DFT results

* ScAsRu2O6 [C2/m, No. 12]: r2SCAN As-site bond length averaged over the 6 nearest neighbours 2.543 Å